With transition-state theory on rev-vdW-DF2//r²SCAN+rVV10, we obtain for the reaction Mo(C6H6)2 → Mo(C6H6)* + C6H6 on a-SiO2 with an OH site density of 4.1 sites/nm² (A = 1.45 nm², P = 10 Pa) (remark: this method missed its lab check on sticking probabilities; a lower path may exist; one patch of a glass that a learned potential made; the products lie above the transition state; the slab has a lower form; with estimated vibrations) a common logarithm of the forward reaction rate coefficient (per second, from the adsorbed state) at 250 °C of -2.8.